Computed values

Crystal, Case, Functional, Remark, Result
α-cristobalite SiO2(101) with 4.9 single silanols per nm², "band of the bend of CH bonded to two C and Hf (mixed with the C-C stretch of CH bonded to two C and Hf; the highest in wavenumber of 6 such; 4 modes per cell) at the reacting site after the step O-H* + HfCp2Me2 → O-Hf(C5H5)2Me* + CH4, 1.6 nm² cell", r2SCAN+rVV10, not checked against measurements; the product may have lower forms, infrared band strength per cell for out-of-plane polarisation 3.2 km/mol
amorphous In-Ga oxide (In:Ga = 2:1), "O atom (bonded to 4 In at 2.16 to 2.21 Å), defect-free, quenched sample 8", LAK on r2SCAN geometries, such values missed their lab check; a learned potential made the glass, nuclear quadrupole coupling constant C_Q of ¹⁷O -1.92 MHz